Formula  Space group  Functional  Cell volume per atom [Å^3/atom]
YBiO₃  R3c  MACE-MPA-0+D3(BJ) (machine-learned potential)  15.8
HfP₂O₆Cl₂  P3̄m1  SevenNet-0+D3(BJ) (machine-learned potential)  15.8
NbW₆Mo₅  Immm  r²SCAN  15.9
CsRbHgTe  P4222  r²SCAN  42.9